1. NaClO3 (P213): r²SCAN largest shear thickness coupling k2 0.0 %, largest clamped film e31f 0.01 C/m², largest harvesting figure 0 GPa
2. Eu1 Rb1 S4 Si1 (P2₁2₁2₁), T = 300 K: r2SCAN+rVV10 frequency below which heat is carried in 100 nm grains (50%) 31 cm-1, frequency below which heat is carried in 100 nm grains (90%) 71 cm-1
3. F6 Sr1 Zn2 (P3̄1m): r²SCAN rms displacement along one axis at 0 K (Sr) 0.043 Å, rms displacement along one axis at 0 K (Zn) 0.044 Å, rms displacement along one axis at 0 K (F) 0.068 Å
4. Cu2 Ga1 La1 O7 Sr2 (Ima2): r2SCAN and HSE06 static permittivity 13.8
5. Fe3B7O14 (Cc), at 600 K: r2SCAN+U lattice thermal conductivity (a) 5.9 W/(m K), lattice thermal conductivity (b) 5.9 W/(m K), lattice thermal conductivity (c) 5.8 W/(m K)
6. Ag1 Bi1 Cl2 S1 (Cmcm): r²SCAN highest phonon frequency 310 cm-1, mean phonon frequency 135 cm-1, Debye temperature of the mean phonon frequency 259 K, widest phonon gap 0 cm-1, zero point energy 25.1 meV/atom, isochoric specific heat at 298 K 0.283 J/(g K)
7. As1 Be1 Ge1 P1 (Cc), conduction-band electrons: HSE06 + SOC Seebeck coefficient at 300 K (doping 1e+18 per cm³) -424 μV/K, Seebeck coefficient at 300 K (doping 1e+19 per cm³) -235 μV/K, Seebeck coefficient at 300 K (doping 1e+20 per cm³) -92 μV/K, Seebeck coefficient at 300 K (doping 1e+21 per cm³) -35 μV/K
8. H8 Li3 N4 Na1 (I4̄): r²SCAN strongest infrared line 381 cm-1, strongest infrared line's intensity 1775 km/mol, total infrared intensity 3603 km/mol, highest polar longitudinal frequency 3486 cm-1
9. MnP-type PdGe (Pnma): r²SCAN plasma energy (a) 5.5 eV, plasma energy (b) 5.4 eV, plasma energy (c) 4.6 eV
10. FeOF (P42/m), at 300 K: r2SCAN+U cubic forces at classical thermal displacements percent of harmonic 15, four phonon percent of heat carrying phonons scattering 7, tunnelling percent of conductivity 5
11. perovskite YScO₃, conduction-band electrons: HSE06 + SOC highest power factor over relaxation time (300 K) 27 ×10¹⁰ W/(m K² s), highest power factor over relaxation time (600 K) 41 ×10¹⁰ W/(m K² s), highest power factor over relaxation time (900 K) 44 ×10¹⁰ W/(m K² s)
12. α-SrAl₂O₄: HSE06 electronic permittivity 2.68, refractive index 1.64, birefringence 0.011, reflectance below the gap 0.058, electronic polarisability 8.21 Å³ per formula unit; vs experiment: refractive index 1.663 (at 589 nm, greatest principal value)